Simulation summary

We ran LDA on ZnCaSi (11-20) [P6₃/mmc, #194] (6.3-Å-thick slab) and found that its γ_surf is 1.57 J/m².
We ran HSE12s on Pd₆Pt₂Nb (100) [C2/m, #12] (11.1-Å-thick slab) (remark: doubtful: it includes the strain energy of another functional's geometry) and found that its γ_surf is 1.54 J/m².
We ran vdW-DF2 on the (110) surface of Fr2RbLuF6 [Fm-3m] (6.8 Å film) (remark: doubtful: it includes the strain energy of another functional's geometry) and found that its γ_surf is 0.34 J/m².
We ran HSE06 on ordered Bi₂Se₀.₅Te₂.₅ (010) [C2/m, #12] (4.3-Å-thick slab) (remark: doubtful: it includes the strain energy of another functional's geometry) and found that its γ_surf is 0.17 J/m².
When Ni₂MoSi₂ (100) [P4/mbm, #127] (16.8-Å-thick slab) is calculated with r2SCAN, the γ_surf is 2.37 J/m².
We ran PBEsol on the (110) surface of Co3In2O8 [C2/m] (4.9 Å film) and found that its γ_surf is 1.34 J/m².
When Hg₂MgTe₃ (010) [Cc, #9] (6.9-Å-thick slab) is calculated with PET-OMat-S+D3(BJ) (machine-learned potential), the γ_surf is 0.38 J/m².
We ran PBEsol on Pd₂Ta (010) [Immm, #71] (9.6-Å-thick slab) and found that its γ_surf is 2.78 J/m².
When GaNi₂S₃ (010) [Cc, #9] (16.2-Å-thick slab) is calculated with PBEsol, the γ_surf is 0.60 J/m².
We ran LAK on ordered Sn₀.₅Ge₀.₅Se₀.₅Te₀.₅ (11-20) [R3m, #160] (4.2-Å-thick slab) (remark: doubtful: it includes the strain energy of another functional's geometry) and found that its γ_surf is 0.13 J/m².
We ran LDA on InSnAgSe₃ (110) [Cmcm, #63] (11.3-Å-thick slab) (remark: doubtful: it includes the strain energy of another functional's geometry) and found that its γ_surf is 0.48 J/m².
When AuY (100) [Cmcm, #63] (5.5-Å-thick slab) is calculated with HSE06 (remark: doubtful: it includes the strain energy of another functional's geometry), the γ_surf is 1.12 J/m².
When Au₂MnMg (110) [P4/mmm, #123] (9.1-Å-thick slab) is calculated with MACE-MPA-0 (machine-learned potential), the γ_surf is 0.79 J/m².
We ran r²SCAN+SOC on the (001) surface of BaCu2HfSe4 [I222] (8.5 Å film) (remark: doubtful: it includes the strain energy of another functional's geometry) and found that its γ_surf is 0.24 J/m².
We ran HSE06 on the (10-10) surface of Cu3Ge [P63/mmc] (13.6 Å film) (remark: doubtful: it includes the strain energy of another functional's geometry) and found that its γ_surf is 1.08 J/m².
We ran r2SCAN on GaCaBa (101) [P4/nmm, #129] (17.2-Å-thick slab) and found that its γ_surf is 0.51 J/m².
We ran r²SCAN+D3(BJ) on CdCN₂ (110) [I-42d, #122] (10.3-Å-thick slab) (remark: doubtful: it includes the strain energy of another functional's geometry) and found that its γ_surf is 0.39 J/m².
We ran r2SCAN on ordered CdS₀.₂₅Se₀.₅Te₀.₂₅ (100) [I-42m, #121] (12.2-Å-thick slab) (remark: doubtful: the cell's symmetry or starting geometry may have kept it from a lower structure) and found that its γ_surf is 0.70 J/m².
We ran r²SCAN+D3(BJ)-ATM on CuBO₂ (110) [I-42d, #122] (12.2-Å-thick slab) and found that its γ_surf is 0.72 J/m².
We ran HISS on Sn₄CuAuCo₂ (10-10) [P-3m1, #164] (3.5-Å-thick slab) (remark: doubtful: it includes the strain energy of another functional's geometry) and found that its γ_surf is 0.33 J/m².
When InMgCa (10-10) [P-62m, #189] (13.8-Å-thick slab) is calculated with r2SCAN, the γ_surf is 0.90 J/m².
When the (10-11) surface of Ta6NbCo6 [R-3m] (12.6 Å film) is calculated with HSEsol (remark: doubtful: it includes the strain energy of another functional's geometry), the γ_surf is 3.46 J/m².
When La₅Mg₄Ca (110) [P4/mmm, #123] (5.6-Å-thick slab) is calculated with HISS (remark: doubtful: it includes the strain energy of another functional's geometry), the γ_surf is 0.76 J/m².
When the (101) surface of Ti4VGe3 [I4/mcm] (4.4 Å film) is calculated with HSE06 (remark: doubtful: it includes the strain energy of another functional's geometry), the γ_surf is 2.02 J/m².
When CoCuLaP₂ (100) [I-4m2, #119] (7.9-Å-thick slab) is calculated with r2SCAN, the γ_surf is 1.17 J/m².
We ran r²SCAN+rVV10 on ZnMg₂O₃ (010) [Cmmm, #65] (6.4-Å-thick slab) and found that its γ_surf is 1.16 J/m².
We ran r²SCAN+rVV10 on MoTiC₂ (10-10) [R-3m, #166] (5.3-Å-thick slab) (remark: doubtful: it includes the strain energy of another functional's geometry) and found that its γ_surf is 3.55 J/m².
When the (11-20) surface of CoCuSnBi [P3m1] (8.1 Å film) is calculated with HSE06 (remark: doubtful: it includes the strain energy of another functional's geometry), the γ_surf is 1.07 J/m².
We ran r2SCAN on Sn₄CuNiCa₂ (010) [Amm2, #38] (6.5-Å-thick slab) (remark: doubtful: the cell's symmetry or starting geometry may have kept it from a lower structure) and found that its γ_surf is 0.80 J/m².
When the (11-20) surface of RbK3Na2As2 [P3m1] (13.3 Å film) is calculated with r2SCAN, the γ_surf is 0.35 J/m².
When Al₂GeTe (110) [I-42d, #122] (19.0-Å-thick slab) is calculated with PBEsol, the γ_surf is 0.66 J/m².
We ran LDA on AgMg₂BaSi (100) [I4mm, #107] (4.5-Å-thick slab) (remark: doubtful: it includes the strain energy of another functional's geometry) and found that its γ_surf is 0.83 J/m².